DFT results

We ran r2SCAN with HSE06 band edges on a bromine atom occupying a carbon lattice site (BrC) in 4H-silicon carbide (at the 2b position with 4 silicon neighbors averaging 1.88 Å away, atoms exchanged with the elements in their pure form) (remark: not converged with the cell's size; an unsure finite-size correction; not checked against measurements) and found that its defect formation energy at mid-gap is 6.42 eV and its favored charge state for the Fermi level at the gap center is 3 e.
We ran rev-vdW-DF2 with HSE06 band edges on a silicon interstitial (Si_i) in triclinic HZO (P-1) (chemically ordered alloy, elemental reservoirs (Δμi = 0 for all species)) (remark: a lower state may be missing; an unsure finite-size correction; not checked against measurements) and found that its defect formation energy at mid-gap is 0.76 eV and its favored charge state for the Fermi level at the gap center is 4 e.